DFT results

the reaction Ti(CH3)2* → Ti(CH2)(CH3)* + H* on Si-terminated TiSi(210) (axes b < c < a) was studied in RPBE//rev-vdW-DF2 (remark: this method puts whole depositions too far uphill), where its reaction energy (each species adsorbed separately) equals 0.64 eV.

the reaction Al(CH3)3* → Al(CH3)2* + CH3* on Al-terminated RuAl(100) precovered with 2.5 acac per nm² (1.61 nm² cell, acac: acetylacetonate) was studied in optB88-vdW//rev-vdW-DF2 (remark: the same calculation in rev-vdW-DF2 missed its lab check on clean surfaces' barriers), where its activation barrier from the adsorbed reactant equals 1.56 eV and its energy of the transition state relative to the gas-phase reactant equals -0.15 eV.

Within r2SCAN+rVV10, a single Ru atom adsorbed on a suspended 2H-MoSe2 monolayer is found to have a most stable charge with Fermi level in mid gap of 0.00 e.

the gas-phase ion-pair formation e⁻ + AlH(nPr) → Al(nPr)⁺ + H⁻ + e⁻ was studied in r2SCAN-D4//ωB97X-D3(BJ) (remark: not checked against measurements), where its thermochemical threshold energy at 0 K equals 8.68 eV.

The exchange of a solute Ni atom with a neighboring Rh vacancy in Rh (metallic rhodium) (space group No. 225) (hop length 2.69 Å, hop vector (0, 0.5, 0.5) in units of the lattice vectors a, b, c) was studied in GGA-PBEsol (remark: not checked against measurements; not relaxed in its magnetic state), where its energy barrier equals 1.26 eV.

Within LAK on r2SCAN geometries, an O atom (bonded to 2 Ga and 2 Zn at 1.82 to 2.27 Å) in amorphous InGaZnO4 (quenched structure 2, no defects) (remark: such values missed their lab check; a learned potential made the glass) is found to have a quadrupole coupling C_Q of ¹⁷O of 4.04 MHz.

Within DD-r2SCAN, Mg on Si's site next to interstitial H in alpha-quartz SiO2 (space group P3221) (net spin 0 μB at charge +1 and 1 μB at charge 0, in a metastable form at charge 0) (remark: it has rearranged away from the named sites; a lower electronic state was found; such values missed their lab check) is found to have a vertical emission energy if radiative (electron capture at charge +1) of 1.91 eV and a vertical photoionization energy (hole release from charge +1) of 8.67 eV.

Within transition-state theory on r2SCAN+rVV10, tetrakis(dimethylamido)hafnium adsorbed on a full inhibitor layer of 3-hexyne (bound by hexyne + H* → C6H11*; 2.8 per nm²), less one molecule per cell, on model native oxide of Cu: Cu2O(100), bridging OH coverage 5.6 per nm² (in-plane cell area 1.43 nm², pressure of the gas 10 Pa) (remark: not checked against measurements; with estimated vibrations) is found to have a log10 of the equilibrium fractional coverage by the intact molecule, ignoring reactions (250 °C) of -7.9.

Within RPBE//r2SCAN+rVV10, the etch step CH3Cl(g) → CH3 (on 3 Re) + Cl (on 3 Re) (CH3Cl breaking its C-Cl bond) on Re (0001) surface, no adsorbates (lateral cell area of 1.05 nm²) (remark: not checked against measurements; its electronic state is in doubt) is found to have an adsorption energy before reaction (negative if bound) of 0.06 eV.

A surface N atom (bonded to 2 Si, and to C of the adsorbate; 0.2 Å below the adsorbate-free surface's top heavy atom) beside reacted acetic acid (split into C2H3O (on N and Si) and OH (on Si)) on clean β-Si3N4(0001) slab (adsorbed at a surface density of 0.67 × 10¹⁴ per cm²) was studied in r2SCAN ΔSCF on r2SCAN+rVV10 geometries (remark: its lab check passed, but had no case like this; the surface is metastable, as it has a lower form; other products may be lower), where its core-level N 1s binding energy (from the vacuum level of the adsorbate-free surface, calibrated to one measured line) equals 404.81 eV, its core-level N 1s binding-energy shift (relative to the substrate's own line) equals 2.17 eV, its initial-state part of the N 1s shift (relative to the substrate's own line) equals 1.93 eV and its final-state (screening) part of the N 1s shift (relative to the substrate's own line) equals 0.24 eV.

Mg on C's site next to interstitial H in C (space group Fd-3m) (charge +1, Cs but nearly C3v symmetry, atom: the defect's H, with 1 C and 1 Mg as neighbours) was studied in r²SCAN, where its on-site force constant (stiffest axis, with all other atoms held) equals 59.8 eV/Å², its on-site force constant (middle axis, with all other atoms held) equals 2.13 eV/Å², its on-site force constant (softest axis, with all other atoms held) equals 1.80 eV/Å² and its harmonic zero-point energy with H less that with D equals 95 meV.

Within r2SCAN+rVV10, Ruddlesden-Popper Sr4Ti3O10 with 1 La for Sr and 1 Al for Ti in 2 formula units (lowest arrangement found, stress-free, space group C2, the ideal Ruddlesden-Popper cell's axes a ≤ b) (remark: not checked against measurements; includes local shifts around the defects) is found to have a mean polar displacement of Ti along a of 0.000 Å, a mean polar displacement of Ti along b of 0.000 Å and a mean polar displacement of Ti along c of 0.004 Å.

gaseous RhMeF (name: fluoro(methyl)rhodium) was studied in binary-encounter-Bethe (BEB) theory on Hartree-Fock orbitals with an ωB97M-V threshold (remark: not checked against measurements; Hartree-Fock's electronic state may differ from DFT's), where its peak total electron-impact ionization cross section equals 9.19 Å² and its electron energy at the peak of the ionization cross section equals 88 eV.

Within LC-ωPBE-D3(BJ)/SMD//B3LYP-D4, the aqueous cleavage of the Si-F bond of Si(OSiH3)3-F (a cluster model of fluorinated SiO2) by water (helped by F⁻) (3 further explicit waters, etchant at 1 mol/L, associative path) (remark: this method missed its lab check) is found to have a Gibbs energy barrier at 25 °C (largest rise from the reactants or any minimum reached first, even off the path) of 57.4 kJ/mol and a log10 of the Eyring rate per bond in s⁻¹ (25 °C, 1 mol/L of etchant) of 2.7.

Within r²SCAN, an O atom (bonded to 2 In and 1 Ga at 1.83 to 2.14 Å) in amorphous oxide with a metal composition of In:Ga:Zn = 4:1:1 (quenched structure 2, no defects) (remark: such values missed their lab check; a learned potential made the glass) is found to have a quadrupole coupling C_Q of ¹⁷O of 4.70 MHz and a field-gradient asymmetry η of 0.83.

Within r²SCAN, heavily Ga-doped Si3Ge (P-4m2) with 2.08% substitution on the Ge sublattice (2.5×10²⁰ cm⁻³) (non-SOC calculation, ordered alloy host at its undoped r2SCAN lattice constants, periodic neutral impurity array) (remark: not checked against measurements) is found to have a Fermi level below the valence band edge (undoped host with as many holes in jellium) of 0.147 eV.

Within ωB97M-V//PBE0-D3(BJ), the gas-phase reaction V(NiPr2)4 → V(NiPr2)3 + NiPr2 (remark: not checked against measurements) is found to have a bond dissociation enthalpy at 298 K of 189.1 kJ/mol, a Gibbs energy of reaction at 298 K and 1 bar of 115 kJ/mol, a Gibbs energy of reaction at 500 K and 1 bar of 67 kJ/mol and a Gibbs energy of reaction at 700 K and 1 bar of 20 kJ/mol.

the Na + Ga system (two neutral atoms in free space) (lowest state found, referenced to the free atoms) was studied in scalar-relativistic LDA (remark: not checked against measurements), where its interaction energy (1 Å apart) equals 53.24 eV, its interaction energy (1.1 Å apart) equals 33.68 eV, its interaction energy (1.2 Å apart) equals 22.04 eV, its interaction energy (1.3 Å apart) equals 14.89 eV, its interaction energy (1.4 Å apart) equals 10.30 eV and its interaction energy (1.5 Å apart) equals 7.233 eV.

Within r²SCAN, Al (aluminium) (space group No. 225) (constant hydrostatic P = −2 GPa, (111)[11-2] shear, other σij relaxed, stress and strain referenced to the state under P alone) is found to have a volume change (at 1.4% shear strain) of 0.0 %, a volume change (at 3.5% shear strain) of 0.1 %, a volume change (at 7% shear strain) of 0.4 %, a volume change (at 10.5% shear strain) of 0.8 % and a volume change (at 14% shear strain) of 1.2 %.

Within r2SCAN+rVV10, a Si atom (bonded to 3 H and C, and to 2 Cu of the surface) of intact adsorbed SiH3Me on Cu(111) (clean surface) (adsorbed at a surface density of 1.14 × 10¹⁴ per cm²) is found to have a shortest bond length Si-H of 1.49 Å, a longest bond length Si-H of 1.70 Å, a bond length Si-C of 1.87 Å, a shortest bond length Si-Cu (to the surface) of 2.36 Å, a longest bond length Si-Cu (to the surface) of 2.37 Å and a height above the adsorbate-free surface's top heavy atom of 2.1 Å.

the surface reaction SiCl2CH3_ads → CH3_ads + SiCl2_ads at the Co/Si-terminated (100) surface of CoSi was studied in harmonic transition-state theory on optB88-vdW//rev-vdW-DF2 (remark: the same calculation in rev-vdW-DF2 missed its lab check on barriers), where its log10 of the forward rate constant in s⁻¹ (200 °C) equals 1.2, its log10 of the forward rate constant in s⁻¹ (300 °C) equals 3.2, its log10 of the forward rate constant in s⁻¹ (400 °C) equals 4.6 and its log10 of the backward rate constant in s⁻¹ (300 °C, per site at unit coverages) equals 8.2.

An In atom (neighbours O at 2.13, 2.15, 2.16, 2.18, 2.37 and 2.39 Å; nearest metal Zn at 3.19 Å; 4.53 Å from the defect) at interstitial H (charge 0; as H on metal; nearest metals Zn at 1.8 Å, In at 2.0 Å, Zn at 3.1 Å, In at 3.1 Å and Zn at 3.1 Å) in amorphous oxide with a metal composition of In:Ga:Zn = 4:2:3 was studied in HSE06 on r2SCAN geometries (remark: a learned potential made the glass; the structure isn't a minimum in HSE06; this method's Ga and In couplings were 30 to 70% too small in two measured radicals; the isotropic part lacks core polarization; this form is never the stable one in HSE06), where its isotropic ¹¹⁵In hyperfine coupling equals -101 MHz, its principal ¹¹⁵In hyperfine value (smallest in size) equals -98.0 MHz, its principal ¹¹⁵In hyperfine value (middle in size) equals -102 MHz and its principal ¹¹⁵In hyperfine value (largest in size) equals -103 MHz.

Within ωB97M-V/C-PCM//B3LYP-D4, H3PO4-mediated B–O bond hydrolysis in B(OH)2–OB(OH)2 (B2O3 cluster model) in water (extra explicit waters: 3, etchant: 1 M, mechanism: associative) (remark: this method missed its lab check; the change with temperature is unreliable) is found to have a log10 of the Eyring rate per bond in s⁻¹ (80 °C, 1 mol/L of etchant) of 5.1 and a log10 of the Eyring rate per bond in s⁻¹ (160 °C, 1 mol/L of etchant) of 4.8.

A substitutional erbium impurity at the germanium site in zincblende Ge0.5Si0.5 was studied in r²SCAN, where its distance from the Er atom to its nearest neighbour, Si (charge +1) equals 2.65 Å, its displacement of the Er atom from the lattice site (charge +1) equals 1.01 Å, its distance from the Er atom to its nearest neighbour, Si (charge 0) equals 2.70 Å, its displacement of the Er atom from the lattice site (charge 0) equals 1.03 Å, its distance from the Er atom to its nearest neighbour, Si (charge -1) equals 2.72 Å and its displacement of the Er atom from the lattice site (charge -1) equals 1.04 Å.